First-principles data

B8 Bi1 Hf4 Pb1 Ta2 in Imm2 | r2SCAN | crystallographic density Dx 11.75 g/cm³ | cohesion energy 6.77 eV per atom | DOS at EF 0.245 per eV per atom
Hf6Ta3Sn4C6 in P63/mmc | r2SCAN | modulus of rigidity 102 GPa | Young modulus 252 GPa
Ba4Fe6O12(SeO4) in I-43m | r²SCAN+rVV10 | volume 18.4 Å^3/atom
B2 Ca1 Na3 Pt6 in P6/mmm | r2SCAN | bulk modulus K 92 GPa